Computed values

HSE gives Ge on Pb's site in PbZrO3 (Pbam) (on the 4g site with 4 O neighbours at a mean 2.50 Å, with the pure elements as reservoirs) (remark: not checked against measurements) a midgap formation energy of 0.21 eV, a q minimizing the formation energy E_f(q) at EF = Eg/2 above the VBM of 0.00 e, an E_f(q = +2, EF = E_VBM) of -3.14 eV, an E_f(q = 0, EF = E_VBM) of 0.21 eV and an E_f(q = -2, EF = E_VBM) of 7.83 eV.

r²SCAN with HSE06 band edges gives a Na_Nb center in B-niobium(V) oxide (chemical potentials referenced to the elemental phases) (remark: not checked against measurements) a midgap formation energy of 9.04 eV and a q minimizing the formation energy E_f(q) at EF = Eg/2 above the VBM of -4 e.

HSE predicts that a Ni_Li center in LiNbO3-type lithium tantalate (chemical potentials referenced to the elemental phases) (remark: a hybrid suits this metal reservoir poorly; not checked against measurements) has a midgap formation energy of 1.14 eV, a q minimizing the formation energy E_f(q) at EF = Eg/2 above the VBM of 1 e, an E_f(q = +3, EF = E_VBM) of -3.97 eV, an E_f(q = +2, EF = E_VBM) of -2.80 eV, an E_f(q = +1, EF = E_VBM) of -1.57 eV and an E_f(q = 0, EF = E_VBM) of 3.31 eV.

HSE predicts that an Er substitutional on In in Al3As4In (P-43m) (atomically ordered alloy, each species in equilibrium with its pure elemental phase) (remark: the guest's 4f shell is frozen; not checked against measurements) has a midgap formation energy of -0.83 eV, a q minimizing the formation energy E_f(q) at EF = Eg/2 above the VBM of 0.00 e and an E_f(q = 0, EF = E_VBM) of -0.83 eV.

r²SCAN with HSE06 band edges gives a Sc_Nb center in ferroelectric lithium niobate (dopant-favourable growth limit, (Δμ_Sc, Δμ_Nb) = (-8.06, -7.72) eV with respect to the elements) (remark: not checked against measurements) a midgap formation energy of 1.24 eV.

rev-vdW-DF2 with HSE06 band edges gives a W_i center in tellurantimony (antimony(III) telluride) (chemical potentials referenced to the elemental phases) (remark: an unsure finite-size correction; a lower state may be missing; not checked against measurements) a midgap formation energy of 2.77 eV and a q minimizing the formation energy E_f(q) at EF = Eg/2 above the VBM of 0.00 e.

r²SCAN with HSE06 band edges predicts that a Bi_Zn center in sphalerite zinc selenide (chemical potentials referenced to the elemental phases) (remark: not converged with the cell's size; not checked against measurements) has a midgap formation energy of 2.31 eV and a q minimizing the formation energy E_f(q) at EF = Eg/2 above the VBM of 1 e.

HSE predicts that Bi on Mo's site in 2H-MoSe2 (P63/mmc) (with the pure elements as reservoirs) (remark: not converged with the cell's size; a hybrid suits this metal reservoir poorly; not checked against measurements) has a midgap formation energy of 5.11 eV, a q minimizing the formation energy E_f(q) at EF = Eg/2 above the VBM of -1 e and an E_f(q = -1, EF = E_VBM) of 5.82 eV.